Simulation summary

Sc5TiCu6 (Immm) by r2SCAN -> plasma energy 3.50 eV, vF,rms 3.44 ×10⁵ m/s, ρλ 14.5 ×10⁻¹⁶ Ω m², minimum plasma frequency 2.88 eV, largest intraband plasma frequency 3.85 eV, resistivity scaling figure of merit ρλ for the best axis 12.9 ×10⁻¹⁶ Ω m²
Y2PdSn2 (C2/m) by r2SCAN -> plasma energy 2.59 eV, vF,rms 3.32 ×10⁵ m/s, ρλ 27.7 ×10⁻¹⁶ Ω m², minimum plasma frequency 2.23 eV, largest intraband plasma frequency 2.83 eV, resistivity scaling figure of merit ρλ for the best axis 22.4 ×10⁻¹⁶ Ω m²
Sr2CaLaSe4 (P2/m) by r2SCAN+rVV10 -> plasma energy 3.12 eV, vF,rms 6.36 ×10⁵ m/s, ρλ 32.2 ×10⁻¹⁶ Ω m², minimum plasma frequency 2.90 eV, largest intraband plasma frequency 3.29 eV, resistivity scaling figure of merit ρλ for the best axis 29.7 ×10⁻¹⁶ Ω m²
Mg5Ag4Sn (P4/mmm) by r2SCAN -> plasma energy 7.20 eV, vF,rms 11.8 ×10⁵ m/s, ρλ 11.7 ×10⁻¹⁶ Ω m², minimum plasma frequency 6.16 eV, largest intraband plasma frequency 7.67 eV, resistivity scaling figure of merit ρλ for the best axis 10.4 ×10⁻¹⁶ Ω m²
Ba2CuIr3O12 (P-1) by r2SCAN+U -> plasma energy 1.49 eV, vF,rms 1.92 ×10⁵ m/s, ρλ 47.0 ×10⁻¹⁶ Ω m², minimum plasma frequency 0.98 eV, largest intraband plasma frequency 1.77 eV, resistivity scaling figure of merit ρλ for the best axis 33.7 ×10⁻¹⁶ Ω m²
FeCr3(PO4)6 (P1) by r2SCAN+U -> plasma energy 0.32 eV, vF,rms 0.56 ×10⁵ m/s, ρλ 293 ×10⁻¹⁶ Ω m², minimum plasma frequency 0.23 eV, largest intraband plasma frequency 0.38 eV, resistivity scaling figure of merit ρλ for the best axis 212 ×10⁻¹⁶ Ω m²
TiPd5Al (P4/mmm) by r2SCAN -> plasma energy 3.82 eV, vF,rms 6.53 ×10⁵ m/s, ρλ 23.0 ×10⁻¹⁶ Ω m², minimum plasma frequency 3.18 eV, largest intraband plasma frequency 4.10 eV, resistivity scaling figure of merit ρλ for the best axis 20.1 ×10⁻¹⁶ Ω m²
La2Zn3Si6 (Cmcm) by r2SCAN -> plasma energy 2.35 eV, vF,rms 4.01 ×10⁵ m/s, ρλ 39.9 ×10⁻¹⁶ Ω m², minimum plasma frequency 1.61 eV, largest intraband plasma frequency 2.67 eV, resistivity scaling figure of merit ρλ for the best axis 32.2 ×10⁻¹⁶ Ω m²
Hf8C3P2N3 (P-3m1) by r2SCAN -> plasma energy 3.06 eV, vF,rms 5.17 ×10⁵ m/s, ρλ 28.4 ×10⁻¹⁶ Ω m², minimum plasma frequency 1.13 eV, largest intraband plasma frequency 3.66 eV, resistivity scaling figure of merit ρλ for the best axis 20.1 ×10⁻¹⁶ Ω m²
Ba3LaCd4 (P4/mmm) by r2SCAN -> plasma energy 3.30 eV, vF,rms 4.96 ×10⁵ m/s, ρλ 23.4 ×10⁻¹⁶ Ω m², minimum plasma frequency 2.26 eV, largest intraband plasma frequency 3.71 eV, resistivity scaling figure of merit ρλ for the best axis 18.7 ×10⁻¹⁶ Ω m²
Cu3Au5 (Cmmm) by r2SCAN -> plasma energy 7.27 eV, vF,rms 10.5 ×10⁵ m/s, ρλ 10.4 ×10⁻¹⁶ Ω m², minimum plasma frequency 7.22 eV, largest intraband plasma frequency 7.35 eV, resistivity scaling figure of merit ρλ for the best axis 9.99 ×10⁻¹⁶ Ω m²
Ta4NiGa (I422) by r2SCAN -> plasma energy 3.19 eV, vF,rms 2.60 ×10⁵ m/s, ρλ 13.5 ×10⁻¹⁶ Ω m², minimum plasma frequency 3.17 eV, largest intraband plasma frequency 3.22 eV, resistivity scaling figure of merit ρλ for the best axis 13.1 ×10⁻¹⁶ Ω m²